DFT results

crystal  symmetry  case  functional  remark  result
AlGaSe3  R3c  at the lattice parameters of InAlSe3  DFT (PBE)  -  average distance from each atom to its closest neighbor 2.642 Å; mean distance between the gallium site and the 6 closest atoms 2.703 Å
CuPt  P-6m2  on the lattice of NiPt  DFT (PBEsol)  -  average distance from each atom to its closest neighbor 2.603 Å; mean distance between the copper site and the 12 closest atoms 2.644 Å
Sn2Ge2SeTe3  Pm  +1% biaxial strain in the (001) plane, other dimensions held  r2SCAN+rVV10  -  average distance from each atom to its closest neighbor 2.729 Å; shortest Se–neighbor distance in the first coordination shell 2.513 Å; longest Se–neighbour distance in the first coordination sphere 2.802 Å
Mo2S3Te  -  sheet, +3% biaxial strain in its plane  DFT (r2SCAN)  -  average distance from each atom to its closest neighbor 2.474 Å; thickness between the outermost atoms 3.904 Å; shortest Mo–neighbor distance in the first coordination shell 2.414 Å; longest Mo–neighbour distance in the first coordination sphere 2.747 Å
VMn2  P63/mmc  on the lattice of TiMn2  DFT (PBEsol)  -  average distance from each atom to its closest neighbor 2.434 Å; mean distance between the vanadium site and the 16 closest atoms 2.776 Å
Sn2In3CuAg2  Pm  strained +0.75% in shear between [010] and [100]  DFT (PBE)  -  average distance from each atom to its closest neighbor 2.760 Å; shortest Ag–neighbor distance in the first coordination shell 2.815 Å; longest Ag–neighbour distance in the first coordination sphere 3.284 Å
HfTaSe4  P2/m  strained +2.25% in shear between [010] and [001]  PBE+D3(BJ)  -  average distance from each atom to its closest neighbor 2.610 Å; shortest Se–neighbor distance in the first coordination shell 2.604 Å; longest Se–neighbour distance in the first coordination sphere 2.661 Å
AgAlTe2  I-42d  +1.6% biaxial strain in the (001) plane, other dimensions held  DFT (PBE)  -  average distance from each atom to its closest neighbor 2.725 Å; shortest Te–neighbor distance in the first coordination shell 2.684 Å; longest Te–neighbour distance in the first coordination sphere 2.850 Å
NiFe5  P-6m2  at the lattice parameters of Ru5Ni  DFT (PBEsol)  doubtful  average distance from each atom to its closest neighbor 2.551 Å
SnZrHfSe6  -  freestanding sheet, at the lattice parameters of HfZrTiSe6  DFT (PBE)  -  average distance from each atom to its closest neighbor 2.679 Å; thickness between the outermost atoms 3.278 Å; mean distance between the tin site and the 6 closest atoms 2.733 Å
Pb2FeNbO6  P4/mmm  +1% biaxial strain in the (100) plane, other dimensions held  DFT (PBE)  -  average distance from each atom to its closest neighbor 2.139 Å; shortest Pb–neighbor distance in the first coordination shell 2.692 Å; longest Pb–neighbour distance in the first coordination sphere 3.082 Å
SnMnNP  P3m1  ε = +1% along [1-100], all other strain components zero  DFT (PBEsol)  -  average distance from each atom to its closest neighbor 2.039 Å; shortest P–neighbor distance in the first coordination shell 2.198 Å; longest P–neighbour distance in the first coordination sphere 2.200 Å
Ta3VO10  Pm  +2% uniaxial strain along [100], other dimensions held  DFT (r2SCAN)  -  average distance from each atom to its closest neighbor 1.838 Å; shortest V–neighbor distance in the first coordination shell 1.600 Å; longest V–neighbour distance in the first coordination sphere 1.758 Å
TiVO4  Cmmm  +1% uniaxial strain along [001], other dimensions held  DFT (PBEsol)  -  average distance from each atom to its closest neighbor 1.927 Å; shortest V–neighbor distance in the first coordination shell 1.918 Å; longest V–neighbour distance in the first coordination sphere 1.938 Å
Sn3Sb2Te6  C2/m  +1.5% (010) biaxial strain, out-of-plane dimension fixed  DFT (PBEsol)  -  average distance from each atom to its closest neighbor 3.059 Å; shortest Te–neighbor distance in the first coordination shell 3.028 Å; longest Te–neighbour distance in the first coordination sphere 3.208 Å
Bi3As3Te4Se2  P3m1  at the lattice parameters of Bi3Sb3Te4Se2  PBE+D3(BJ)  -  average distance from each atom to its closest neighbor 2.948 Å; mean distance between the arsenic site and the 6 closest atoms 2.962 Å
PbMg  P4/mmm  +3.6% (001) biaxial strain, out-of-plane dimension fixed  DFT (PBE)  -  average distance from each atom to its closest neighbor 3.328 Å; shortest Pb–neighbor distance in the first coordination shell 3.328 Å; longest Pb–neighbour distance in the first coordination sphere 3.872 Å
MnFe2NiB2  Fmm2  +3.6% shear strain between [100] and [010]  DFT (PBEsol)  -  average distance from each atom to its closest neighbor 2.109 Å; shortest Ni–neighbor distance in the first coordination shell 2.105 Å; longest Ni–neighbour distance in the first coordination sphere 2.705 Å
WTaCSi  R3m  at the lattice parameters of TaNbCSi  DFT (PBE)  -  average distance from each atom to its closest neighbor 2.304 Å; mean distance between the tungsten site and the 3 closest atoms 2.134 Å
Pd2Mn  Pnma  +2% (001) biaxial strain, out-of-plane dimension fixed  DFT (PBEsol)  -  average distance from each atom to its closest neighbor 2.660 Å; shortest Mn–neighbor distance in the first coordination shell 2.660 Å; longest Mn–neighbour distance in the first coordination sphere 2.919 Å
silicon  C2/m  +1.6% (001) biaxial strain, out-of-plane dimension fixed  DFT (PBEsol)  -  average distance from each atom to its closest neighbor 2.357 Å; shortest Si–neighbor distance in the first coordination shell 2.329 Å; longest Si–neighbour distance in the first coordination sphere 2.435 Å
BaAl2TiO6  Imm2  on the lattice of BaAl2ZrO6  DFT (PBE)  -  average distance from each atom to its closest neighbor 1.953 Å; mean distance between the titanium site and the 5 closest atoms 2.013 Å
Co2GeSi  Pmn21  on the lattice of Pt2GeSi  DFT (PBEsol)  -  average distance from each atom to its closest neighbor 2.432 Å; mean distance between the cobalt site and the 10 closest atoms 2.718 Å
Hg2MnTe3  Cm  strained +4.5% in shear between [010] and [001]  DFT (LDA)  -  average distance from each atom to its closest neighbor 2.691 Å; shortest Mn–neighbor distance in the first coordination shell 2.611 Å; longest Mn–neighbour distance in the first coordination sphere 2.669 Å